With DD-PBE0 on HSE06 geometries, we obtain for F in an interstitial position next to Mg incorporated on the Ga sublattice in wurtzite gallium mononitride (space group P6₃mc) (charge -1, spin 1/2, about Cs symmetry, nucleus: Mg with 1 F at 1.85 Å and 3 N at 2.00 to 2.04 Å, part of the defect, 2.88 Å from the atom with the most spin) a ²⁵Mg quadrupolar coupling constant C_Q of 23.1 MHz and a Voronoi atomic spin population ρ of 0.002 electrons.
Calculations on Mg on Si's site next to Mg on Si's site in 4H-SiC (space group P63mc) (4H polytype, charge 0, spin 2, on the hexagonal site of Si and the quasi-cubic site of Si, about C1 symmetry, nucleus: Mg with 4 C at 2.06 to 2.13 Å, part of the defect, 2.06 Å from the atom with the most spin) with r²SCAN on HSE06 geometries (remark: a state with opposed spins is lower; the ground state is unsure) yield a ²⁵Mg quadrupolar coupling constant C_Q of -5.77 MHz and a Voronoi atomic spin population ρ of 0.124 electrons.
With HSE06, we obtain for Mg on In's site next to Sn on In's site in bixbyite In2O3 (space group Ia-3) (charge +1, spin 1/2, on the In site with 6 O at a mean 2.18 Å and the In site with 6 O at a mean 2.19 Å, about C1 symmetry, nucleus: Mg with 6 O at 2.09 to 2.24 Å, part of the defect, 2.09 Å from the atom with the most spin) a ²⁵Mg quadrupolar coupling constant C_Q of 5.31 MHz, an EFG asymmetry (V_xx − V_yy)/V_zz of 0.72, a Voronoi atomic spin population ρ of -0.008 electrons, a s-projected spin magnetization within the atom's PAW sphere of -0.002 electrons, a p-projected spin magnetization within the atom's PAW sphere of -0.002 electrons and a d-projected spin magnetization within the atom's PAW sphere of -0.001 electrons.
With r²SCAN on HSE06 geometries, we obtain for Tc incorporated on the Mg sublattice in magnesium monoxide (space group Fm3̄m) (charge +2, spin 3/2, about Oh symmetry, nucleus: Mg with 6 O at 2.05 to 2.15 Å, 3.04 Å from the atom with the most spin, mean of 12 alike) a ²⁵Mg quadrupolar coupling constant C_Q of -2.17 MHz and a Voronoi atomic spin population ρ of 0.002 electrons.
Calculations on Mg incorporated on the Al sublattice next to Ga incorporated on the Al sublattice in α-aluminium oxide (space group R3̄c) (charge +1, spin 1, about C1 symmetry, nucleus: Mg with 6 O at 1.94 to 2.34 Å, part of the defect, 2.34 Å from the atom with the most spin) with r²SCAN on HSE06 geometries yield a ²⁵Mg quadrupolar coupling constant C_Q of 10.8 MHz and a Voronoi atomic spin population ρ of 0.004 electrons.
With r²SCAN on HSE06 geometries, we obtain for Hf on Zr's site next to Mg on Zr's site in monoclinic ZrO2 (space group P21/c) (charge -1, spin 1/2, about C1 symmetry, nucleus: Mg with 6 O at 2.02 to 2.24 Å, part of the defect, 2.18 Å from the atom with the most spin) (remark: this charge is never the stable one) a ²⁵Mg quadrupolar coupling constant C_Q of 4.73 MHz and a Voronoi atomic spin population ρ of -0.004 electrons.